Computed values

With DFT (PBEsol), we obtain for NiZn2Al [P63/mmc] a mean density of states in a window of roughly ±0.2 eV centred on EF of 0.256 states/eV per atom.
With DFT (PBEsol), we obtain for Ruddlesden-Popper Sr2TiO4 [I4/mmm] (+1.5% biaxial strain in the (001) plane, other dimensions held) (remark: doubtful) an average electron effective mass of 0.61 m0.
Calculations on Ga7AlP2Sb6 [R3m] with r2SCAN meta-GGA yield a V/N of 26.7 Å3/atom.
Calculations on AuAlSnSe4 [C2] (ordered C2 structure) with SevenNet-0 (machine-learned potential) yield a V/N of 27.1 Å3/atom.
With DFT (PBEsol), we obtain for Ti3Nb3C4 [P3m1] (same cell size and shape as Ti3Cr3C4) a mean density of states in a window of roughly ±0.2 eV centred on EF of 0.412 states/eV per atom.
With HSE06+D3(BJ), we obtain for HfZrTaS6 [P3m1] (remark: doubtful: it includes the strain energy of another functional's geometry) an E_f of -1.59 eV per atom.
Calculations on AgAu2Sn [Cmc21] with HISS+SOC (remark: doubtful) yield a mean density of states in a window of roughly ±0.2 eV centred on EF of 0.271 states/eV per atom.
Calculations on Hg4Mg2SeTe5 [Cm] with HSE06 hybrid DFT yield a theoretical min. direct gap of 0.731 eV.